Simulation summary

[r²SCAN] AlN (F-43m), in tension along [111], other stresses relaxed: lateral strain ε_lat parallel to [1-10] at 15% axial extension = -0.8 %, lateral strain ε_lat parallel to [1-10] at 16.2% axial extension = -0.8 %, lateral strain ε_lat parallel to [1-10] at 17.5% axial extension = -0.7 %
[r²SCAN] W (#229), ordered alloy formed by replacing 1 out of every 16 W atoms with Mo, neutral W15Mo supercell, space group Pm-3m, uniaxial tension along [100], transverse stresses relaxed: lateral strain ε_lat parallel to [010] at 15% axial extension = -4.4 %, lateral strain ε_lat parallel to [010] at 17.5% axial extension = -5.2 %, lateral strain ε_lat parallel to [010] at 20% axial extension = -6.3 %
[GGA-PBEsol] Co (#194), [0001] tensile test at a constant confining pressure of 4 GPa, other stresses relaxed, stress and strain measured from the hydrostatically compressed state (remark: past the first instability in PBEsol): transverse strain perpendicular to the loading direction and to [2-1-10] at 27.5% tensile strain = -3.4 %, transverse strain perpendicular to the loading direction and to [2-1-10] at 30% tensile strain = -3.6 %, transverse strain perpendicular to the loading direction and to [2-1-10] at 32.5% tensile strain = -3.8 %, transverse strain perpendicular to the loading direction and to [2-1-10] at 35% tensile strain = -3.8 %
[r²SCAN] Mo (#229), ordered alloy formed by replacing 1 out of every 16 Mo atoms with Pt, neutral Mo15Pt supercell, space group Pm-3m, uniaxial tension along [100], transverse stresses relaxed: lateral strain ε_lat parallel to [010] at 12.5% axial extension = -3.9 %, lateral strain ε_lat parallel to [010] at 15% axial extension = -4.9 %
[r²SCAN] Ag3Sn (Pmmn), D0a structure, axes b < c < a, in tension along [001], other stresses relaxed: transverse strain perpendicular to the loading direction and to [100] at 1% tensile strain = -0.4 %, transverse strain perpendicular to the loading direction and to [100] at 2.5% tensile strain = -1.0 %, transverse strain perpendicular to the loading direction and to [100] at 5% tensile strain = -2.0 %, transverse strain perpendicular to the loading direction and to [100] at 7.5% tensile strain = -3.0 %, transverse strain perpendicular to the loading direction and to [100] at 10% tensile strain = -3.9 %, transverse strain perpendicular to the loading direction and to [100] at 12.5% tensile strain = -4.6 %
[r²SCAN] Cu3Sn (#59), D0a, cell axes b < c < a, [001] uniaxial tensile loading, transverse and shear stresses relaxed: lateral strain ε_lat parallel to [100] at 1% axial extension = -0.3 %, lateral strain ε_lat parallel to [100] at 2.5% axial extension = -0.7 %, lateral strain ε_lat parallel to [100] at 5% axial extension = -1.3 %, lateral strain ε_lat parallel to [100] at 7.5% axial extension = -1.8 %, lateral strain ε_lat parallel to [100] at 10% axial extension = -2.4 %, lateral strain ε_lat parallel to [100] at 12.5% axial extension = -3.0 %